At the CCSD(T)//ωB97X-D3(BJ) level, the polar dissociation of an isolated CHBrI<sub>2</sub> molecule to CHBrI⁺ and I⁻ by electron impact (remark: not checked against measurements) shows a reaction threshold energy from thermochemistry at 0 K of 6.84 eV.
At the B2GP-PLYP-D3(BJ)//ωB97X-D3(BJ) level, the gas-phase EI fragmentation pathway IrO<sub>2</sub>Br<sub>2</sub> + e⁻ → IrO<sub>2</sub>Br + Br⁺ + 2e⁻ (remark: not checked against measurements; spin-contaminated) shows a reaction threshold energy from thermochemistry at 0 K of 12.22 eV.
According to r2SCAN-D4//ωB97X-D3(BJ), the gas-phase DEA reaction ZrCl<sub>2</sub>(NH<sub>2</sub>)<sub>2</sub> + e⁻ → ZrCl(NH<sub>2</sub>)<sub>2</sub> + Cl⁻ (remark: not checked against measurements) has a reaction threshold energy from thermochemistry at 0 K of 1.52 eV.
At the r2SCAN-D4//ωB97X-D3(BJ) level, the gas-phase EI fragmentation pathway SiF(OH)<sub>3</sub> + e⁻ → Si(OH)<sub>3</sub> + F⁺ + 2e⁻ (remark: not checked against measurements) shows a reaction threshold energy from thermochemistry at 0 K of 24.37 eV.
According to PBE0-D3(BJ)//ωB97X-D3(BJ), the gas-phase ion-pair formation e⁻ + iPrOH → CH3CH(CH2)OH⁺ (rearranged) + H⁻ + e⁻ (parent molecule: isopropanol) (remark: not checked against measurements) has a reaction threshold energy from thermochemistry at 0 K of 9.34 eV.
According to r2SCAN-D4//ωB97X-D3(BJ), the gas-phase dissociative ionization e⁻ + InH2Ph → InHPh + H⁺ + 2 e⁻ (remark: not checked against measurements) has a reaction threshold energy from thermochemistry at 0 K of 16.54 eV.
According to ωB97M-V//ωB97X-D3(BJ), the gas-phase dissociative ionization e⁻ + Zn(OtBu) → Zn⁺ + OtBu + 2 e⁻ (remark: not checked against measurements) has a reaction threshold energy from thermochemistry at 0 K of 10.64 eV.
According to CCSD(T)//ωB97X-D3(BJ), the reaction Sb(NH<sub>2</sub>)<sub>3</sub>(g) + e⁻ → Sb(NH<sub>2</sub>)<sub>2</sub>(g) + NH<sub>2</sub>⁻(g) (remark: not checked against measurements) has a reaction threshold energy from thermochemistry at 0 K of 2.24 eV.
According to PBE0-D3(BJ)//ωB97X-D3(BJ), the gas-phase EI fragmentation pathway SiF<sub>2</sub>Br + e⁻ → SiFBr + F⁺ + 2e⁻ (remark: not checked against measurements) has a reaction threshold energy from thermochemistry at 0 K of 22.03 eV.
At the CCSD(T)//ωB97X-D3(BJ) level, the gas-phase dissociative ionization e⁻ + AlH2(nPr) → AlH(nPr)⁺ + H + 2 e⁻ (remark: not checked against measurements) shows a reaction threshold energy from thermochemistry at 0 K of 9.86 eV.
According to ωB97M-V//ωB97X-D3(BJ), the gas-phase ion-pair formation e⁻ + HfCp2Br → HfCp2⁺ + Br⁻ + e⁻ (remark: not checked against measurements) has a reaction threshold energy from thermochemistry at 0 K of 6.80 eV.
According to CCSD(T)//ωB97X-D3(BJ), the gas-phase dissociative ionization e⁻ + TaCl(OEt) → Ta(OEt) + Cl⁺ + 2 e⁻ (remark: not checked against measurements; a ground state's spin is unsure; spin-contaminated) has a reaction threshold energy from thermochemistry at 0 K of 18.21 eV.
At the B2GP-PLYP-D3(BJ)//ωB97X-D3(BJ) level, the gas-phase dissociative electron attachment e⁻ + Ge(OH)(OiPr) → Ge(OiPr)⁻ + OH (remark: not checked against measurements) shows a reaction threshold energy from thermochemistry at 0 K of 3.88 eV.
At the B2GP-PLYP-D3(BJ)//ωB97X-D3(BJ) level, the gas-phase EI fragmentation pathway MoOS<sub>2</sub> + e⁻ → MoS<sub>2</sub> + O⁺ + 2e⁻ (remark: not checked against measurements; spin-contaminated) shows a reaction threshold energy from thermochemistry at 0 K of 19.91 eV.
According to ωB97M-V//ωB97X-D3(BJ), the polar dissociation of an isolated ZrH<sub>3</sub>Cl molecule to ZrH<sub>3</sub>⁺ and Cl⁻ by electron impact (remark: not checked against measurements) has a reaction threshold energy from thermochemistry at 0 K of 9.09 eV.
At the B2GP-PLYP-D3(BJ)//ωB97X-D3(BJ) level, the gas-phase ion-pair formation e⁻ + SiCl3(OtBu) → SiCl3⁻ + OtBu⁺ (rearranged) + e⁻ (remark: not checked against measurements) shows a reaction threshold energy from thermochemistry at 0 K of 8.10 eV.